Task: estimate the SG4 result for CaYSe2 (P4/mmm, #123).
Answer: enthalpy of formation -1.90 eV atom⁻¹

Task: estimate the MACE-MPA-0 (machine-learned potential) result for ZrTiZn (P4/nmm, #129).
Answer: lowest optical-branch frequency at the BZ center (negative for an imaginary mode) 85.83 cm-1

Task: estimate the r2SCAN+D3(BJ) result for ordered Hf0.5Zr0.5SeTe (C2/m, #12) ((100) plane strained biaxially by -2.4%) (remark: without LO-TO splitting).
Answer: highest Γ-point phonon frequency 241 cm-1

Q: What does DFT (LDA) give for calcium metasilicate (P212121, #19)?
A: The calculated direct band gap is 4.867 eV.

Q: What does DFT-r2SCAN give for CsNaSe (P4/nmm, #129)?
A: The lowest optical-branch frequency at the BZ center (negative for an imaginary mode) is 49.10 cm-1, the ε∞ (isotropic average) is 3.744, the n∞ (orientational average) is 1.935 and the linear birefringence (e-ray index minus o-ray index) is -0.008.

Q: What does DFT-HSE06 give for ordered CdS0.4Te0.6 (Imm2, #44)?
A: The calculated band gap is 1.18 eV.

Task: estimate the SevenNet-l3i5 (machine-learned potential) result for YNi3Zn2 (P6/mmm).
Answer: bulk modulus B0 133 GPa

Task: estimate the DFT-r2SCAN result for LiTaO2 (P63/mmc, #194) (remark: without LO-TO splitting).
Answer: highest Γ-point phonon frequency 694 cm-1

Q: What does optB88-vdW give for Ni3In2Se2 (R-3m) (-2.25% biaxial strain in the (11-20) plane, other dimensions held)?
A: The electronic DOS in a window of about ±0.2 eV centered on the Fermi energy is 0.522 states/eV per atom.

Task: estimate the DFT-HSE06 result for NaSe3 (Imm2).
Answer: electronic DOS in a window of about ±0.2 eV centered on the Fermi energy 0.193 states/eV per atom and average Fermi velocity 5.595 10⁵ m/s

Q: What does rev-vdW-DF2 give for Sn3Se2I2 (C2/m, #12)?
A: The calculated band gap is 0.55 eV.

Q: What does MACE-MPA-0 (machine-learned potential) give for CdSn4S5 (R-3m, #166)?
A: The volume is 24.2 Å3/atom.

Task: estimate the r2SCAN+SOC result for Pb3Te4 (R-3m, #166).
Answer: electronic DOS in a window of about ±0.2 eV centered on the Fermi energy 0.633 states/eV per atom

Task: estimate the HISS result for TiAg2 (P4/nmm, #129).
Answer: calculated band gap 0.00 eV

Q: What does DFT-r2SCAN give for W5Ti3 (P-4m2, #115)?
A: The volume is 16.1 Å3/atom.

Q: What does DFT-r2SCAN give for NaAgCdGeSe4 (I-4, #82) (remark: doubtful)?
A: The εs is 9.7.

Q: What does LC-ωPBE give for LiTlC (F-43m, #216)?
A: The calculated direct band gap is 3.147 eV.

Task: estimate the WC result for α′-Ag3In.
Answer: lowest optical-branch frequency at the BZ center (negative for an imaginary mode) 101.2 cm-1

Task: estimate the SevenNet-l3i5 (machine-learned potential) result for Zr3Ir2In3 (P-62m, #189).
Answer: c44 25.48 GPa, Hill-averaged Poisson ratio 0.395, longitudinal sound velocity vl (polycrystalline) 4.035 km/s, S-wave velocity of the polycrystalline material 1.684 km/s and Debye temperature derived from elastic moduli 206.7 K

Q: What does Stillinger-Weber (force field) give for ordered Hg0.5Zn0.5Se (R3m, #160)?
A: The lowest optical-branch frequency at the BZ center (negative for an imaginary mode) is 34.90 cm-1.

Q: What does PET-MAD-S 1.6 (machine-learned potential) give for AgBa2TlI6 (R3, #146)?
A: The c44 is 6.21 GPa, the Hill-averaged Poisson ratio is 0.397, the longitudinal sound velocity vl (polycrystalline) is 2.134 km/s, the S-wave velocity of the polycrystalline material is 0.881 km/s and the Debye temperature derived from elastic moduli is 82.61 K.

Q: What does DFT-PBEsol give for CaInSnH (P3m1, #156)?
A: The enthalpy of formation is -0.32 eV atom⁻¹.

Task: estimate the GAM result for Y6Pd2LiZn3 (I4mm, #107).
Answer: calculated band gap 0.00 eV

Task: estimate the DFT-r2SCAN result for SrPtZn (P4/nmm).
Answer: enthalpy of formation -0.75 eV atom⁻¹